First-principles data

With r²SCAN, we obtain for the W_Ti defect in C54 TiSi2 (remark: not checked against measurements) a lowest eigenvalue of the elastic dipole tensor (positive for lattice expansion) of -3.5 eV, an intermediate eigenvalue of the elastic dipole tensor (positive for lattice expansion) of -2.8 eV and a largest principal value of the elastic dipole tensor (positive for lattice expansion) of -2.5 eV.
With r²SCAN, we obtain for Al on W's site next to a vacancy of W in W (Im-3m) (in the lowest form on its migration path) (remark: the same calculation in PBEsol missed its lab check) a lowest eigenvalue of the elastic dipole tensor (positive for lattice expansion) of -15.9 eV, an intermediate eigenvalue of the elastic dipole tensor (positive for lattice expansion) of -11.7 eV and a largest principal value of the elastic dipole tensor (positive for lattice expansion) of -11.7 eV.
Calculations on the (P_Si–H_i) defect complex in α-quartz SiO2 (P3_221, No. 154) (ground-state structure at each charge state q) with DD-r²SCAN (remark: not checked against measurements) yield a lowest eigenvalue of the elastic dipole tensor in charge state 0 (positive for lattice expansion) of -6.1 eV, a second-largest principal component of the elastic dipole tensor for charge state 0 (positive if the defect expands the lattice) of 4.0 eV and a largest principal value of the elastic dipole tensor in charge state 0 (positive for lattice expansion) of 4.9 eV.
With GGA-PBEsol, we obtain for the (S_O–V_O) defect complex in monoclinic HfO2 (P2_1/c, No. 14) (most stable configuration on the diffusion path) (remark: a rival form or path lies close; not checked against measurements) a lowest eigenvalue of the elastic dipole tensor in charge state 0 (positive for lattice expansion) of -4.3 eV, a second-largest principal component of the elastic dipole tensor for charge state 0 (positive if the defect expands the lattice) of 3.1 eV and a largest principal value of the elastic dipole tensor in charge state 0 (positive for lattice expansion) of 18.3 eV.
Calculations on the (In_Si–N_Si) defect complex in diamond cubic Si (Fd-3m, No. 227) (ground-state structure at each charge state q) with r²SCAN yield a lowest eigenvalue of the elastic dipole tensor in charge state 0 (positive for lattice expansion) of -9.2 eV, a second-largest principal component of the elastic dipole tensor for charge state 0 (positive if the defect expands the lattice) of -9.2 eV and a largest principal value of the elastic dipole tensor in charge state 0 (positive for lattice expansion) of -6.2 eV.
Calculations on the Ir_i defect in β-Si3N4 (ground-state structure at each charge state q) with DD-r²SCAN (remark: the supercell may bias an open shell's anisotropy; not checked against measurements) yield a lowest eigenvalue of the elastic dipole tensor in charge state 0 (positive for lattice expansion) of 5.0 eV, a second-largest principal component of the elastic dipole tensor for charge state 0 (positive if the defect expands the lattice) of 7.5 eV and a largest principal value of the elastic dipole tensor in charge state 0 (positive for lattice expansion) of 10.4 eV.
Calculations on a vacancy of S next to interstitial H in zinc-blende ZnS (F-43m) (in its lowest form at each charge) with r²SCAN (remark: not checked against measurements) yield a lowest principal value of the force dipole tensor at defect charge q = -1, Fermi level at the top of the valence band (positive when it dilates the crystal) of -8.6 eV, an intermediate principal value of the elastic dipole tensor (positive = expansive) for charge state -1, Fermi level at the VBM of -8.2 eV and a largest eigenvalue of the defect force-dipole tensor at charge -1, with the Fermi level at the valence band edge (positive when the defect expands the lattice) of -1.5 eV.
With r²SCAN, we obtain for the Y_Ru defect in hexagonal close-packed Ru (remark: the same calculation in PBEsol missed its lab check) a lowest eigenvalue of the elastic dipole tensor (positive for lattice expansion) of 18.7 eV, an intermediate eigenvalue of the elastic dipole tensor (positive for lattice expansion) of 18.7 eV and a largest principal value of the elastic dipole tensor (positive for lattice expansion) of 26.0 eV.
With HSE06, we obtain for the (As_N–As_N) defect complex in wurtzite GaN (ground-state structure at each charge state q) (remark: not checked against measurements) a lowest eigenvalue of the elastic dipole tensor in charge state 0 (positive for lattice expansion) of 41.3 eV, a second-largest principal component of the elastic dipole tensor for charge state 0 (positive if the defect expands the lattice) of 42.6 eV and a largest principal value of the elastic dipole tensor in charge state 0 (positive for lattice expansion) of 44.9 eV.
Calculations on the As_Al defect in α-Al2O3 (R-3c, No. 167) (ground-state structure at each charge state q) with HSE06 (remark: not checked against measurements) yield a lowest eigenvalue of the elastic dipole tensor in charge state 0 (positive for lattice expansion) of 11.7 eV, a second-largest principal component of the elastic dipole tensor for charge state 0 (positive if the defect expands the lattice) of 16.7 eV and a largest principal value of the elastic dipole tensor in charge state 0 (positive for lattice expansion) of 16.7 eV.
Calculations on O on As's site next to O on As's site in zinc-blende GaAs (F-43m) (in its lowest form at each charge) with r²SCAN yield a lowest principal value of the force dipole tensor at defect charge q = +2, Fermi level at the top of the valence band (positive when it dilates the crystal) of -18.0 eV, an intermediate principal value of the elastic dipole tensor (positive = expansive) for charge state +2, Fermi level at the VBM of -11.4 eV and a largest eigenvalue of the defect force-dipole tensor at charge +2, with the Fermi level at the valence band edge (positive when the defect expands the lattice) of -2.2 eV.
Calculations on the (Pt_Ni–V_Ni) defect complex in fcc Ni (most stable configuration on the diffusion path) with GGA-PBEsol (remark: a rival form or path lies close; the same calculation in RPBE missed its lab check) yield a lowest eigenvalue of the elastic dipole tensor (positive for lattice expansion) of 0.6 eV, an intermediate eigenvalue of the elastic dipole tensor (positive for lattice expansion) of 2.6 eV and a largest principal value of the elastic dipole tensor (positive for lattice expansion) of 3.3 eV.